r2SCAN + T-matrix and Boltzmann transport gives a Ca_Ga center in rhombohedral IGZO (ZnInGaO4) [R3m] (ordered host, 1×10²⁰ defects per cm³ in charge state -1, at 300 K, within the RTA, excluding free-carrier scattering) (remark: this method missed its lab check on dopants that give free carriers; the defect's scattering is probably a little low; the real, disordered material conducts heat much less well) an upper cutoff frequency for 50% of the cumulative phonon thermal conductivity of 1.6 THz and a phonon mean-free-path threshold below which 50% of heat conduction occurs of 230 nm.
HSE06-D3(BJ)//r2SCAN+rVV10 predicts that the ligand transfer F* + BBr3 → Br* + BFBr2, which hands Br to a top Al atom (originally bonded to 3 O and 3 F) on fluorinated (0001)-oriented alpha-phase Al2O3, fluorine areal density 15.3×10¹⁴ cm⁻² (1.37 nm² supercell) (remark: r2SCAN+rVV10 missed its lab check on barriers; a surface atom is also pulled from its site) has an activation energy Ea, referenced to the adsorbed state of 2.75 eV, a relative energy of the transition state, with the separated reactants as zero of 2.27 eV, an activation energy of the reverse reaction, measured from the adsorbed products of 0.70 eV and an overall barrier height with desorption, max(Ej − Ei) for state j after state i of 2.75 eV.